Crystal & Space group & System & Functional & Work function [eV] \\
\hline
monoclinic SrCa$_3$Zn(010) surface & Cm, no. 8 & 8.2 Å thick film & AM05 & 1.28 \\